DFT results

VTiCN (R3m) by vdW-DF2 -> density of states within about 0.2 eV of the Fermi energy 0.410 states/eV per atom, avg. Fermi velocity vF 4.334 10⁵ m/s
Ni2CuAl3 (Cmmm), (010) surface, 18.4 Å film by DFT (PBE) -> density of states within about 0.2 eV of the Fermi energy 0.339 states/eV per atom
hcp Pd, (0001) surface plane, 6.8-Å-thick slab by optB86b-vdW -> density of states within about 0.2 eV of the Fermi energy 2.331 states/eV per atom
PbHfNP (R3m) by DFT (PBEsol) -> density of states within about 0.2 eV of the Fermi energy 0.300 states/eV per atom, avg. Fermi velocity vF 4.451 10⁵ m/s
Ti5VC6 (C2/m), (010) surface plane, 13.6-Å-thick slab by DFT (PBEsol) -> density of states within about 0.2 eV of the Fermi energy 0.310 states/eV per atom
TaTiSi2 (Cmmm), (100) surface plane, 8.9-Å-thick slab by WC (remark: doubtful) -> density of states within about 0.2 eV of the Fermi energy 0.763 states/eV per atom
ThNi2P2 (P4/nmm), (100) surface, 8.1 Å film by DFT (PBEsol) -> density of states within about 0.2 eV of the Fermi energy 0.485 states/eV per atom
Al, (0001) slab, about 12 Å thick, with cobalt in place of the outermost aluminum by DFT (r2SCAN) (remark: doubtful) -> density of states within about 0.2 eV of the Fermi energy 0.527 states/eV per atom
WMo (Pmmm), (001) surface, 6.7 Å film by PW91 -> density of states within about 0.2 eV of the Fermi energy 0.875 states/eV per atom
RuCuAl4 (R-3m), (11-20) surface plane, 6.2-Å-thick slab by DFT (r2SCAN) -> density of states within about 0.2 eV of the Fermi energy 0.607 states/eV per atom
TiNbGe2Si2 (C2), (100) surface plane, 6.4-Å-thick slab by revPBE -> density of states within about 0.2 eV of the Fermi energy 0.546 states/eV per atom
rock salt HfC (Fm-3m), (001) surface plane, 11.6-Å-thick slab by WC+SOC -> density of states within about 0.2 eV of the Fermi energy 0.156 states/eV per atom
BaSi, (100) film, about 8 Å thick by DFT (PBEsol) -> density of states within about 0.2 eV of the Fermi energy 0.860 states/eV per atom
hcp Re (P63/mmc), (10-11) surface plane, 10.5-Å-thick slab by DFT (PBEsol) -> density of states within about 0.2 eV of the Fermi energy 0.968 states/eV per atom
AlTaTe4 (P2/m), two-dimensional crystal, 1 monolayer by DFT (LDA) (remark: doubtful: the k-mesh, or the interpolation on it, may be too coarse) -> density of states within about 0.2 eV of the Fermi energy 0.279 states/eV per atom
HfZrN2 (P-6m2), (11-20) surface plane, 7.9-Å-thick slab by DFT (r2SCAN) -> density of states within about 0.2 eV of the Fermi energy 0.457 states/eV per atom
TiV4Si3 (I4/mcm), (101) surface plane, 6.3-Å-thick slab by DFT (PBE) -> density of states within about 0.2 eV of the Fermi energy 1.028 states/eV per atom
hexagonal MoP, (11-20) surface plane, 9.7-Å-thick slab by optB88-vdW -> density of states within about 0.2 eV of the Fermi energy 0.904 states/eV per atom
CoNiSi2 (Pmc21), (010) surface plane, 5.8-Å-thick slab by DFT (PBE) -> density of states within about 0.2 eV of the Fermi energy 0.779 states/eV per atom
ZnPtAs2 (R3m), (11-20) surface plane, 6.0-Å-thick slab by DFT (PBE) -> density of states within about 0.2 eV of the Fermi energy 0.461 states/eV per atom
Ni3Fe (I4/mmm), (100) surface plane, 5.3-Å-thick slab by DFT (LDA) -> density of states within about 0.2 eV of the Fermi energy 1.180 states/eV per atom, spin polarization P close to the Fermi level -66.55 %, largest local spin magnetic moment μ_spin 3.054 μ_B
W2MoGeSi5 (Cm) by DFT (PBEsol) -> density of states within about 0.2 eV of the Fermi energy 0.097 states/eV per atom, arithmetic mean of the Voigt and Reuss shear moduli 188.9 GPa, aggregate Young's modulus Y (VRH) 441.2 GPa
ScNbSiGe (Pmc21), (010) surface plane, 15.5-Å-thick slab by DFT (PBE) -> density of states within about 0.2 eV of the Fermi energy 0.574 states/eV per atom
TaGa2Al (I-4m2) by DFT (r2SCAN) -> density of states within about 0.2 eV of the Fermi energy 0.125 states/eV per atom